First-principles data

Boltzmann equation in r2SCAN run on AgCuZnSiTe₄ (I-4, no. 82) finished: ratio of the best direction's lattice thermal conductivity to the worst's at 300 K by the Boltzmann equation in r2SCAN = 1.22, lattice thermal conductivity in its worst direction at 300 K by the Boltzmann equation in r2SCAN = 2.46 W/(m K), mean width of the phonons, as a share of their frequency, in r2SCAN at 300 K = 1.9 %, mean lattice thermal conductivity at 300 K by the Boltzmann equation in r2SCAN = 2.83 W/(m K)
r²SCAN run on Cd4SeS3 (R3m) finished: formation energy = -0.8 eV per atom
Meep, on r2SCAN run on Ba2PbBi2 (Immm) finished: wire-grid extinction ratio at 193 nm = 8.8 dB, wire-grid transmittance at 193 nm = 24 %
r2SCAN+rVV10 run on YAgTe2 (P-421m) finished: density = 6.39 g/cm³, energy above competing phases = 2 meV/atom, cohesive energy = 4.20 eV/atom; vs expt.: density = 6.45 g/cm³ (tetragonal, AgGdTe2 type, X-ray)
HSE06 run on K3Tl(TeO3)2 (P-3) finished: calculated least direct gap = 4.27 eV, calculated band gap with spin-orbit coupling = 3.61 eV, density = 4.40 g/cm³, energy above competing phases = 24 meV/atom
r2SCAN with the gap of HSE06, with independent particles run on olivine-type Mg₂SnSe₄ finished: highest principal refractive index at 532 nm = 2.98
DD-RSH-CAM with spin-orbit coupling run on CsAsTeO₆ (P312, no. 149) finished: calculated band gap = 7.1 eV
Boltzmann equation in r2SCAN, with B's mass set to 190 run on CeOs₄B₄ (P4₂/n, no. 86), temperature: 300, mass of: B, mass: 190.0 finished: mean width of the phonons, as a share of their frequency, at 300 K by the Boltzmann equation in r2SCAN, with one element's mass changed = 0.86 %, share of the lattice thermal conductivity that is tunnelling between modes at 300 K by the Boltzmann equation in r2SCAN, with one element's mass changed = 3.97 %, share of the heat-carrying phonons' scattering that is by four-phonon collisions at 300 K by the Boltzmann equation in r2SCAN, with one element's mass changed = 2.7 %, free path beyond which half of the heat is carried at 300 K by the Boltzmann equation in r2SCAN, with one element's mass changed = 86.1 nm
r2SCAN+rVV10 run on wurtzite-stannite Cu₂MgSiS₄ finished: lattice thermal conductivity in its best direction at 300 K by the Boltzmann equation in r2SCAN = 5.55 W/(m K)
PBEsol run on HgTe (F-43m), (100) surface finished: ionization energy = 4.9 eV; vs expt.: HgTe (F-43m): ionisation energy = 5.5 eV (photoelectric threshold)
Boltzmann equation in r2SCAN+U run on lead zinc vanadate hydroxide (P2₁2₁2₁, no. 19), temperature: 300 finished: mean lattice thermal conductivity in r2SCAN+U at 300 K = 1.11 W/(m K), lattice thermal conductivity in its worst direction at 300 K by the Boltzmann equation in r2SCAN+U = 0.99 W/(m K), ratio of the best direction's lattice thermal conductivity to the worst's at 300 K by the Boltzmann equation in r2SCAN+U = 1.19, mean width of the phonons, as a share of their frequency, at 300 K by the Boltzmann equation in r2SCAN+U = 6.16 %, share of the lattice thermal conductivity that is tunnelling between modes at 300 K by the Boltzmann equation in r2SCAN+U = 45.06 %
r²SCAN run on Sr2Ga3Sn (P6/mmm) finished: ratio of the second-greatest to the greatest of the three principal plasma energies = 0.83, share of sunlight that a flat surface absorbs = 55 %, transmittance of daylight through a film 200 nm thick = 0.00 %, plasmonic quality −ε1/ε2 at 555 nm = 0.09, reflectance at 555 nm = 54 %, contrast of the reflectance between polarisations at 555 nm = 30 points
r²SCAN run on MgHgZn₂Se₄ (I-4, no. 82) finished: electronic permittivity by r2SCAN = 6.61
HSE06 run on SrCaYBiO6 (P-1) finished: calculated least direct gap = 4.00 eV
r²SCAN run on Sc₂Se₂S (C2/m, no. 12) finished: electron-phonon coupling λ with 0.1 electrons per atom in r2SCAN = 0.21, logarithmic mean energy of the phonons that couple with 0.1 electrons per atom in r2SCAN = 20.6 meV, superconducting temperature by anisotropic theory with 0.1 electrons per atom in r2SCAN = 0.0 K, superconducting temperature with 0.1 electrons per atom in r2SCAN = 0.0 K
Boltzmann equation in the hybrid HSE06 run on BaZrTe₃ (Pnma, no. 62) (remark: k-mesh untested) finished: ratio of the best direction's lattice thermal conductivity to the worst's at 300 K by the Boltzmann equation in HSE06 = 2.92, lattice thermal conductivity in its worst direction at 300 K by the Boltzmann equation in HSE06 = 0.68 W/(m K), mean lattice thermal conductivity at 300 K by the Boltzmann equation in HSE06 = 1.17 W/(m K), mean lattice thermal conductivity in HSE06 at 300 K in grains of 20 nm = 0.726 W/(m K)